Computed values

tetragonal Ni2RhMo [P4/mmm, #123] was studied in HSE06, where its mean atomic volume equals 12.4 A^3/atom.
Within PBEsol, monoclinic ordered In0.5Al1.5NAs [Cm, #8] is found to have a mean atomic volume of 16.9 A^3/atom.